Calculated properties

CrIrCoPb (#216)
functional: PBE
net magnetic moment μ: 1.01 μB/atom

CrMnTe2 (#164)
functional: PBEsol
net magnetic moment μ: 1.78 μB/atom

KNdTe2 (#166), (11-20) slab, 4.6 Å film
functional: r²SCAN+D4
net magnetic moment μ: 0.75 μB/atom

MoFe2B4 (Immm), (001) surface, 6.3 Å film
functional: LDA
net magnetic moment μ: 0.48 μB/atom

Na3MnCAsO7 (P21/m)
functional: r2SCAN
net magnetic moment μ: 0.38 μB/atom

murashkoite (FeP), (100) slab, 5.1 Å film
functional: PBEsol
remark: not the ground state
net magnetic moment μ: 0.60 μB/atom

FeNi2 (#10), (001) slab, 12.1 Å film
functional: PBEsol
net magnetic moment μ: 1.34 μB/atom

TaMnGe4 (#12)
functional: PBEsol
net magnetic moment μ: 0.18 μB/atom

L10 FePd (P4/mmm), (110) surface, 11.5 Å film
functional: PBE
net magnetic moment μ: 1.68 μB/atom

TiVO4 (Pc), (010) surface, 9.1 Å film
functional: PBE
net magnetic moment μ: 0.17 μB/atom

CoFe, (100) film, about 8 Å thick, with Pt for the outermost Fe
functional: PBE+rVV10L
net magnetic moment μ: 1.89 μB/atom

RbFe2As2 (#139), (101) slab, 3.6 Å film
functional: PBEsol
net magnetic moment μ: 0.85 μB/atom

CrFeTe2 (P-3m1)
functional: PBEsol
net magnetic moment μ: 1.01 μB/atom

L12 PdNi3 (#221), (111) slab, 4.2 Å film
functional: AM05
net magnetic moment μ: 0.60 μB/atom

Fe3Si (#225), (110) slab, 7.9 Å film
functional: PBE
net magnetic moment μ: 1.49 μB/atom

bcc Fe
functional: PW91
net magnetic moment μ: 2.29 μB/atom
experimental value: saturation moment per atom = 2.2 μB (bcc, 0 K)

PtCrSb2, (10-10)-cut slab, about 7 Å thick
functional: PBEsol
net magnetic moment μ: 0.80 μB/atom

CoPtNi (#156), (11-20) slab, 3.9 Å film
functional: PBEsol
net magnetic moment μ: 1.06 μB/atom

Co2CuAl, (001)-cut slab, about 8 Å thick (on the ordered crystal's own axes), with Ti for the outermost Al
functional: r2SCAN
remark: doubtful
net magnetic moment μ: 0.58 μB/atom

TaV2MoO6 (R3)
functional: PBEsol
remark: doubtful
net magnetic moment μ: 0.30 μB/atom

CsMn2P2 (#139), (101) slab, 10.9 Å film
functional: PBEsol
net magnetic moment μ: 0.87 μB/atom

VGeO4 (Cmmm), (010) surface, 6.4 Å film
functional: PBEsol
net magnetic moment μ: 0.17 μB/atom

α-Co2Si
functional: PBE
net magnetic moment μ: 0.20 μB/atom

Pd5Ni (#164)
functional: PBE
net magnetic moment μ: 0.39 μB/atom

hcp Ni (#194), (0001) slab, 10.0 Å film
functional: r2SCAN
net magnetic moment μ: 0.72 μB/atom

VCoPd3Ni3 (P-4m2)
functional: PBEsol
net magnetic moment μ: 0.40 μB/atom

TaCo2Cu (P3m1), (11-20) surface, 5.3 Å film
functional: PBEsol
net magnetic moment μ: 0.61 μB/atom

ZrTiSi2, (100)-cut slab, about 8 Å thick (on the ordered crystal's own axes), with V for the outermost Ti
functional: r2SCAN
net magnetic moment μ: 0.29 μB/atom

Hf3VO8 (#12)
functional: PW91
net magnetic moment μ: 0.08 μB/atom

inverse Heusler Mn2RuSi (F-43m)
functional: PBE
remark: doubtful
net magnetic moment μ: 0.50 μB/atom

rutile-type CrO2, (100) slab, 4.4 Å film
functional: vdW-DF-cx
net magnetic moment μ: 0.67 μB/atom

MgCdCu2O4 (Pm)
functional: LDA
net magnetic moment μ: 0.11 μB/atom